DFT results

When a RuB₂/GaN(0001) Schottky junction is calculated with r2SCAN, the specific interfacial energy is 2.03 J m-2.
We ran r2SCAN on a Ti₄P₃/GaSb(110) Schottky junction and found that its specific interfacial energy is 1.06 J m-2.
We ran r2SCAN on a V₃Si/Si(100) Schottky junction, with Mg segregated at the interface and found that its specific interfacial energy is 1.11 J m-2.
When a ZrVSi/SiGe(110) Schottky junction is calculated with r2SCAN, the specific interfacial energy is 0.89 J m-2.
We ran r2SCAN on an α-FeSi₂/Si(100) Schottky junction, with B segregated at the interface and found that its specific interfacial energy is 1.35 J m-2.
We ran r2SCAN on Na on N-terminated diamond(110) and found that its specific interfacial energy is 4.67 J m-2.
When a Mg/ZnSe(001) Schottky junction is calculated with r2SCAN, the specific interfacial energy is -1.50 J m-2.
When NbCrN on SiGe(110) is calculated with r2SCAN, the specific interfacial energy is 0.23 J m-2.
When a Fe₃Si/diamond(110) Schottky junction is calculated with r2SCAN, the specific interfacial energy is 4.71 J m-2.
When an AuZn/3C-SiC(100) Schottky junction is calculated with r2SCAN, the specific interfacial energy is 0.97 J m-2.
When ZrIr3 on Ge(110) is calculated with r2SCAN, the specific interfacial energy is 0.00 J m-2.
We ran r2SCAN on a TaMoN/GaAs(100) Schottky junction and found that its specific interfacial energy is 0.52 J m-2.